First-principles data

Task: estimate the PBEsol with a finer k-mesh on r2SCAN+rVV10 geometries result for a wurtzite Al0.67Sc0.33N(0001) film sandwiched between Ti-terminated TiN(111) electrodes under short-circuit conditions (8 cation planes thick, ordered alloy with zigzag chains of the rarer cation, rock-salt TiN strained to fit the film, single domain, with 1/3 F added for each outermost cation at its top interface, polarized toward the top interface) (remark: the same calculation in HSE06 missed its lab check; the electrode is strained by up to 5.6%).
Answer: φBn at the interface where P points from the electrode into the film 0.41 eV, electron Schottky barrier height with polarization pointing toward the interface 1.01 eV, depth of the valence-band maximum below the electrode Fermi level (P away from the interface) 2.41 eV and depth of the valence-band maximum below the electrode Fermi level (P toward the interface) 1.81 eV

Task: estimate the RPBE on r2SCAN+rVV10 geometries result for a ferroelectric Pca2_1 Hf0.5Zr0.5O2(001) film sandwiched between O-terminated RuO2(100) electrodes under short-circuit conditions (8 cation planes thick, ordered alloy, rutile RuO2 strained to fit the film, abrupt single-domain model, polarization counted from cubic fluorite, with 1/2 O removed and 1/2 F added for each outermost cation at its top interface, polarized toward the top interface) (remark: the same calculation in HSE06 missed its lab check; an electrode reconstructed).
Answer: φBn at the interface where P points from the electrode into the film 3.23 eV, electron Schottky barrier height with polarization pointing toward the interface 1.96 eV, depth of the valence-band maximum below the electrode Fermi level (P away from the interface) 0.91 eV and depth of the valence-band maximum below the electrode Fermi level (P toward the interface) 2.18 eV

Q: What does PBEsol with a finer k-mesh on r2SCAN+rVV10 geometries give for a shorted capacitor of polar (Pca21) Hf0.5Zr0.5O2 (001) on Ti-ended TiN(111) and under Al(111) (8 cation planes thick, ordered alloy, rock-salt TiN and fcc Al strained to fit the film, abrupt single-domain model, polarization counted from cubic fluorite, polarized toward the top interface) (remark: the same calculation in HSE06 missed its lab check; the top electrode is strained by up to 6.9%; an electrode reconstructed)?
A: The φBn at the interface where P points from the electrode into the film is 0.86 eV, the electron Schottky barrier height with polarization pointing toward the interface is 1.48 eV, the depth of the valence-band maximum below the electrode Fermi level (P away from the interface) is 3.20 eV and the depth of the valence-band maximum below the electrode Fermi level (P toward the interface) is 2.58 eV.

Q: What does PBEsol on r2SCAN+rVV10 geometries give for a short-circuited metal-insulator-metal stack (metal: Pd(110), insulator: wurtzite Al0.67Sc0.33N(0001)) (8 cation planes thick, ordered alloy with zigzag chains of the rarer cation, fcc Pd strained to fit the film, abrupt single-domain model) (remark: the same calculation in HSE06 missed its lab check; the electrode is strained by up to 5.6%; an electrode reconstructed)?
A: The φBn at the interface where P points from the electrode into the film is 1.86 eV, the electron Schottky barrier height with polarization pointing toward the interface is 1.16 eV, the depth of the valence-band maximum below the electrode Fermi level (P away from the interface) is 0.69 eV and the depth of the valence-band maximum below the electrode Fermi level (P toward the interface) is 1.39 eV.

Q: What does HSE06 band edges on the r2SCAN+rVV10 line-up give for a (100) slab of the tetragonal P42/nmc polymorph of Hf0.5Zr0.5O2 between short-circuited Ir(110) capacitor plates (8 cation planes thick, ordered alloy, clamped to the polar phase's lattice, pseudocubic indices, fourfold axis in the plane along the polar phase's long axis, fcc Ir strained to fit the film, abrupt single-domain model) (remark: this method missed its lab check)?
A: The mean electron SBH of the two contacts is 2.44 eV and the valence band offset to the electrode Fermi level, averaged over both interfaces is 3.55 eV.

Task: estimate the LDA on r2SCAN+rVV10 geometries result for a shorted capacitor of polar (Pca21) Hf0.5Zr0.5O2 (001) between Si-ended CoSi2(001) electrodes (8 cation planes thick, ordered alloy, fluorite-type CoSi2 strained to fit the film, abrupt single-domain model, polarization counted from cubic fluorite, with 1 O added for each outermost cation at its top interface, polarized toward the top interface) (remark: the same calculation in HSE06 missed its lab check; the electrode is strained by up to 5.1%; an electrode reconstructed).
Answer: φBn at the interface where P points from the electrode into the film 1.15 eV, electron Schottky barrier height with polarization pointing toward the interface 0.89 eV, depth of the valence-band maximum below the electrode Fermi level (P away from the interface) 2.82 eV and depth of the valence-band maximum below the electrode Fermi level (P toward the interface) 3.08 eV

Task: estimate the r2SCAN+rVV10 result for the W/o-ZrO2/W stack in short circuit ((001)-oriented Pca2_1 film, (110)-oriented metal) (8 cation planes thick, bcc W strained to fit the film, abrupt single-domain model, polarization counted from cubic fluorite, with 1/2 O added for each outermost cation at its top interface, polarized away from the top interface) (remark: the same calculation in HSE06 missed its lab check).
Answer: φBn at the interface where P points from the electrode into the film 1.52 eV, electron Schottky barrier height with polarization pointing toward the interface 1.92 eV, depth of the valence-band maximum below the electrode Fermi level (P away from the interface) 2.89 eV and depth of the valence-band maximum below the electrode Fermi level (P toward the interface) 2.49 eV

Task: estimate the PBEsol on r2SCAN+rVV10 geometries result for a wurtzite Zn0.67Mg0.33O(0001) film sandwiched between Al-terminated CoAl(001) electrodes under short-circuit conditions (8 cation planes thick, ordered alloy with zigzag chains of the rarer cation, CsCl-type CoAl strained to fit the film, single domain) (remark: the same calculation in HSE06 missed its lab check; an interface reacted; sensitive to the k-mesh; carriers spilled into the film in r2SCAN+rVV10, so barriers and fields reflect a pinned band edge, not the interface).
Answer: φBn at the interface where P points from the electrode into the film -0.48 eV, electron Schottky barrier height with polarization pointing toward the interface -0.69 eV, depth of the valence-band maximum below the electrode Fermi level (P away from the interface) 2.10 eV and depth of the valence-band maximum below the electrode Fermi level (P toward the interface) 2.32 eV

Task: estimate the TASK on r2SCAN+rVV10 geometries result for a shorted capacitor of wurtzite Al0.67Sc0.33N (0001) on Al(111) and under Ru(0001) (8 cation planes thick, ordered alloy with zigzag chains of the rarer cation, fcc Al and hcp Ru strained to fit the film, abrupt single-domain model, polarized away from the top interface) (remark: the same calculation in HSE06 missed its lab check).
Answer: φBn at the interface where P points from the electrode into the film 1.73 eV, electron Schottky barrier height with polarization pointing toward the interface 1.43 eV, depth of the valence-band maximum below the electrode Fermi level (P away from the interface) 2.12 eV and depth of the valence-band maximum below the electrode Fermi level (P toward the interface) 2.42 eV

Q: What does r2SCAN+rVV10 give for the Mo/o-ZrO2/Mo stack in short circuit ((001)-oriented Pca2_1 film, (110)-oriented metal) (8 cation planes thick, bcc Mo strained to fit the film, abrupt single-domain model, polarization counted from cubic fluorite, with 1/2 H added for each outermost cation at its top interface, polarized toward the top interface) (remark: the same calculation in HSE06 missed its lab check)?
A: The φBn at the interface where P points from the electrode into the film is 1.42 eV, the electron Schottky barrier height with polarization pointing toward the interface is 1.32 eV, the depth of the valence-band maximum below the electrode Fermi level (P away from the interface) is 3.00 eV and the depth of the valence-band maximum below the electrode Fermi level (P toward the interface) is 3.10 eV.

Task: estimate the LDA on r2SCAN+rVV10 geometries result for a shorted capacitor of monoclinic (P21/c) Hf0.5Zr0.5O2 (001) between N-ended TiN(111) electrodes (8 cation planes thick, ordered alloy, clamped to the polar phase's lattice, twofold axis a along the polar phase's long axis, rock-salt TiN strained to fit the film, abrupt single-domain model) (remark: the same calculation in HSE06 missed its lab check; an electrode reconstructed).
Answer: mean electron SBH of the two contacts 1.59 eV and valence band offset to the electrode Fermi level, averaged over both interfaces 2.12 eV

Q: What does HSE06 band edges on the r2SCAN+rVV10 line-up give for a wurtzite Al0.86B0.14N(0001) film sandwiched between Si-terminated CoSi2(111) electrodes under short-circuit conditions (8 cation planes thick, ordered alloy with zigzag chains of the rarer cation, fluorite-type CoSi2 strained to fit the film, abrupt single-domain model) (remark: this method missed its lab check; the electrode is strained by up to 7.1%; an electrode reconstructed)?
A: The φBn at the interface where P points from the electrode into the film is 2.86 eV, the electron Schottky barrier height with polarization pointing toward the interface is 3.14 eV, the depth of the valence-band maximum below the electrode Fermi level (P away from the interface) is 3.07 eV and the depth of the valence-band maximum below the electrode Fermi level (P toward the interface) is 2.79 eV.

Q: What does LDA on r2SCAN+rVV10 geometries give for a (001)-oriented polar orthorhombic Hf0.5Zr0.5O2 film (space group Pca2_1) between two short-circuited RuAl(110) electrodes (8 cation planes thick, ordered alloy, CsCl-type RuAl strained to fit the film, abrupt single-domain model, polarization counted from cubic fluorite, with 1/2 F added for each outermost cation at its top interface, polarized away from the top interface) (remark: the same calculation in HSE06 missed its lab check)?
A: The φBn at the interface where P points from the electrode into the film is 1.25 eV, the electron Schottky barrier height with polarization pointing toward the interface is 1.42 eV, the depth of the valence-band maximum below the electrode Fermi level (P away from the interface) is 2.74 eV and the depth of the valence-band maximum below the electrode Fermi level (P toward the interface) is 2.58 eV.

Task: estimate the PBEsol on r2SCAN+rVV10 geometries result for a ferroelectric Pca2_1 ZrO2(001) film sandwiched between C-terminated TaC(111) electrodes under short-circuit conditions (8 cation planes thick, rock-salt TaC strained to fit the film, abrupt single-domain model, polarization counted from cubic fluorite) (remark: the same calculation in HSE06 missed its lab check; an electrode reconstructed).
Answer: electron Schottky barrier height with polarization pointing toward the interface 2.00 eV and depth of the valence-band maximum below the electrode Fermi level (P toward the interface) 1.89 eV

Q: What does r2SCAN+rVV10 give for a ferroelectric Pca2_1 ZrO2(001) film sandwiched between Ti-terminated TiN(111) electrodes under short-circuit conditions (8 cation planes thick, rock-salt TiN strained to fit the film, abrupt single-domain model, polarization counted from cubic fluorite, with 1/2 H added for each outermost cation at its top interface, polarized toward the top interface) (remark: the same calculation in HSE06 missed its lab check)?
A: The φBn at the interface where P points from the electrode into the film is 0.91 eV, the electron Schottky barrier height with polarization pointing toward the interface is 0.65 eV, the depth of the valence-band maximum below the electrode Fermi level (P away from the interface) is 3.51 eV and the depth of the valence-band maximum below the electrode Fermi level (P toward the interface) is 3.77 eV.

Q: What does PBEsol with a finer k-mesh on r2SCAN+rVV10 geometries give for a shorted capacitor of polar (Pca21) Hf0.5Zr0.5O2 (001) on Ti-ended TiN(111) and under Ta(110) (8 cation planes thick, ordered alloy, rock-salt TiN and bcc Ta strained to fit the film, abrupt single-domain model, polarization counted from cubic fluorite, polarized toward the top interface) (remark: the same calculation in HSE06 missed its lab check)?
A: The φBn at the interface where P points from the electrode into the film is 0.81 eV, the electron Schottky barrier height with polarization pointing toward the interface is 1.47 eV, the depth of the valence-band maximum below the electrode Fermi level (P away from the interface) is 3.25 eV and the depth of the valence-band maximum below the electrode Fermi level (P toward the interface) is 2.59 eV.